First-principles data

Formula & System & Functional & Entropy change from separated reactants to the transition state on the singlet potential energy surface at 298 K and 1 bar [J/(mol K)] & ZPE correction to the singlet barrier height measured from the isolated reactants [kJ/mol] \\
\hline
the gas-phase protolysis Ru(dmpd)2 + CH3OH → Ru(CH3O)(dmpd) + Hdmpd & Hdmpd: 2,4-dimethyl-1,3-pentadiene, dmpd: 2,4-dimethylpentadienyl & ωB97X-D3(BJ) & -171.7 & -7.9 \\